Calculated properties

MgSnN2 (magnesium tin nitride) (space group R3m, no. 160) | PET-MAD-S 1.6 (machine-learned potential) | enthalpy of formation: -0.40 eV per atom
Zr2NbO6 (zirconium niobium oxide) (space group P-3m1, no. 164) | DFT (PBE) | enthalpy of formation: -3.01 eV per atom
W2ZnAl intermetallic (space group P4/mmm, no. 123) | DFT (PBEsol) | enthalpy of formation: 0.22 eV per atom
ordered Sc0.6Al0.4N (space group Immm, no. 71) | MACE-MPA-0 (machine-learned potential) | enthalpy of formation: -1.60 eV per atom
ordered Cs0.5Rb0.5H (space group R-3m, no. 166) | PBE+SOC (remark: doubtful: it includes the strain energy of another functional's geometry) | enthalpy of formation: -0.32 eV per atom
Ti2AlN3 (titanium aluminum nitride) (space group C2/m, no. 12) | DFT (r2SCAN) | enthalpy of formation: -1.68 eV per atom
Ni2Ge (nickel germanide) (space group P63/mmc, no. 194) | LAK (remark: doubtful: it includes the strain energy of another functional's geometry) | enthalpy of formation: -0.15 eV per atom; vs measured: Ni2Ge (Pnma): formation enthalpy -26.3 kcal/mol (298 K)
HfRu5 intermetallic (space group F-43m, no. 216) | SevenNet-0 (machine-learned potential) | enthalpy of formation: -0.02 eV per atom
Sr2ZrHfO6 (space group Fm-3m) | DFT (PBEsol) | enthalpy of formation: -3.36 eV per atom
ScAlO3 (scandium aluminum oxide) (space group R32, no. 155) | DFT (PBEsol) | enthalpy of formation: -3.30 eV per atom
ScIn2Al2N5 (scandium indium aluminum nitride) (space group R3m, no. 160) | DFT (PBEsol) | enthalpy of formation: -0.85 eV per atom
CuRuIrNi intermetallic (space group F-43m, no. 216) | DFT (PBEsol) | enthalpy of formation: 0.30 eV per atom
ordered Hf0.25Ti0.75O2 (space group I4/mmm, no. 139) | DFT (LDA) (remark: doubtful: it includes the strain energy of another functional's geometry) | enthalpy of formation: -3.48 eV per atom
Co3Ni2Si10 (space group Immm) | DFT (PBEsol) | enthalpy of formation: -0.57 eV per atom
BaCoAgIn2 (space group I4mm) | DFT (PBE) (remark: doubtful: it includes the strain energy of another functional's geometry) | enthalpy of formation: -0.05 eV per atom
GaAlNP (space group R3m, no. 160) | vdW-DF-cx (remark: doubtful: it includes the strain energy of another functional's geometry) | enthalpy of formation: -0.51 eV per atom
Sr2WTeO8 (space group I-4, no. 82) | DFT (r2SCAN) | enthalpy of formation: -2.43 eV per atom
MgZnTe2 (space group P3m1) | DFT (PBE) | enthalpy of formation: -0.66 eV per atom
PbZrCSe (space group R3m, no. 160) | DFT (LDA) | enthalpy of formation: 0.07 eV per atom
Ni2In2SnSb (nickel indium tin antimonide) (space group P-4m2, no. 115) | DFT (PBE) (remark: doubtful: it includes the strain energy of another functional's geometry) | enthalpy of formation: -0.15 eV per atom
ordered Sn0.5Ge0.5Se2 (space group Cmmm, no. 65) | rSCAN (remark: doubtful: it includes the strain energy of another functional's geometry) | enthalpy of formation: -0.06 eV per atom
BiScSe2Te (space group R3m, no. 160) | PET-MAD-S 1.6+D3(BJ) (machine-learned potential) | enthalpy of formation: -1.03 eV per atom
AlBNP (space group P-6m2, no. 187) | PET-MAD-S 1.6+D3(BJ) (machine-learned potential) | enthalpy of formation: -0.58 eV per atom
InGaAl4Sb6 (space group P3m1) | PET-OMat-S (machine-learned potential) | enthalpy of formation: -0.13 eV per atom